Calculated properties

Q: What does DFT-PBEsol give for rhombohedral BiSb (bismuth antimonide) (space group No. 160)?
A: The bulk modulus K is 43 GPa.

Q: What does DFT-r2SCAN give for trigonal Mo₃TiCN₃ (space group No. 156) (biaxially strained by +0.8% in the (0001) plane)?
A: The lattice strain perpendicular to the (0001) planes is -0.365 %.

Task: estimate the DFT-PBEsol result for InGaSb2 (space group P3m1).
Answer: atomic volume 31.6 Å3/atom

Q: What does DFT-PBEsol give for Co5Ni3SiGe3 (space group P3m1) (at 8 GPa)?
A: The electronic DOS in a window of about ±0.4 eV centered on the Fermi energy is 0.803 states/eV per atom, the spin polarization near the Fermi level is -7.52 % and the largest local spin magnetic moment μ_spin is 0.332 Bohr magnetons.

Q: What does DFT-r2SCAN give for orthorhombic HfTiV₂O₈ (hafnium titanium vanadium oxide) (space group No. 21) (in the unit cell of HfTiZr₂O₈)?
A: The net magnetic moment μ is 0.17 Bohr magnetons per atom.

Task: estimate the DFT-PBEsol result for hexagonal La-Ni-Au compound LaNi₄Au (space group No. 187).
Answer: atomic volume 15.3 Å3/atom

Q: What does RPBE give for hcp Mg (space group P63/mmc)?
A: The electronic DOS in a window of about ±0.2 eV centered on the Fermi energy is 0.439 states/eV per atom, the average vF is 9.159 10⁵ m/s, the free-carrier plasma energy averaged over all directions is 7.600 eV, the in-plane Drude plasma frequency is 7.402 eV, the c-axis Drude plasma frequency is 7.981 eV and the direction-averaged ρλ is 9.684 10⁻¹⁶ Ω m².

Task: estimate the PET-OMat-S (machine-learned potential) result for orthorhombic HfAlB₄ (hafnium aluminum boride) (space group No. 47).
Answer: bulk modulus K 199 GPa

Q: What does DFT-PBEsol give for delafossite AgLuO₂?
A: The total (electronic + ionic) dielectric constant is 11.0.

Q: What does DFT-PBE give for a freestanding sheet of NbSe₂ (niobium selenide)?
A: The electronic DOS in a window of about ±0.2 eV centered on the Fermi energy is 0.700 states/eV per atom and the average two-dimensional elastic modulus E2D is 71.99 N/m.

Q: What does mBJ give for rhombohedral Ag₂TaNbO₆ (silver tantalum niobium oxide) (space group No. 148)?
A: The calculated direct gap Eg,dir is 1.750 eV.

Task: estimate the DFT-PBE result for tetragonal Ag₂KPS₄ (space group No. 121).
Answer: C33 33.20 GPa, C44 16.76 GPa, νH 0.342, longitudinal sound velocity vl (polycrystalline) 3.846 km s⁻¹, polycrystalline shear wave velocity 1.884 km s⁻¹ and θD from the mean sound velocity 220.2 K